## amorphous indium gallium oxide with an atomic In:Ga ratio of 2:1, nearest metal to an H on metal at an O vacancy holding one H (charge +1)
DFT (r2SCAN) results
remark: such values missed their lab check, which had only other elements; a learned potential made the glass; some sites include a lasting rearrangement of the glass
absolute value of C_Q(¹¹⁵In), averaged over 10 In-occupied sites: 164 MHz
smallest absolute ¹¹⁵In quadrupole coupling constant C_Q among 10 sites where the atom is In: 72 MHz
max abs(C_Q) for ¹¹⁵In over 10 sites where that atom is In: 291 MHz
1σ spread in the magnitude of C_Q(¹¹⁵In) across 10 In sites: 81 MHz
size of the quadrupole coupling C_Q of ¹¹⁵In, mean over the 3 sites where it's bonded to 4 O and 1 H: 247 MHz
size of the quadrupole coupling C_Q of ¹¹⁵In, mean over the 5 sites where it's bonded to 5 O and 1 H: 105 MHz

## low-density amorphous structure of InGaZnO4 at 4.75 grams per cubic centimetre, metal with a share of the trapped electrons at an O vacancy holding one H (charge -1; with two electrons trapped on metals)
DFT (r2SCAN) results
remark: such values missed their lab check, which had only other elements; a learned potential made the glass; most sites may ionize in a larger cell; some sites aren't minima in HSE06; some sites include a lasting rearrangement of the glass; most sites are probably less stable than at charge +1
mean magnitude of the ¹¹⁵In quadrupolar coupling constant C_Q over the 3 sites coordinated by 5 O: 189 MHz